Simulation summary

orthorhombic BiNiO3 [Pnma], ε_biax = +3% in the (001) plane | CHGNet 0.3.0 (machine-learned potential) | atomic volume 12.2 Å³/atom